Computed values

| formula | theory | remark | E$_{bind}$ (neutral pair from neutral constituents, positive = bound) [eV] |
|---|---|---|---|
| O on S's site beside O on S's site in the same plane in free-standing monolayer 2H-MoS2 | r²SCAN+rVV10 | not checked against measurements | -0.03 |
| Nb on W's site beside an adatom of H in free-standing monolayer 2H-WSe2 | r²SCAN+rVV10 | the same atoms are lower as another defect; not checked against measurements | 1.41 |
| Mn_W with an adjacent S vacancy in freestanding single-layer 2H-WS$_{2}$ | rev-vdW-DF2 | its spin or shape changed in this method; not checked against measurements | 0.92 |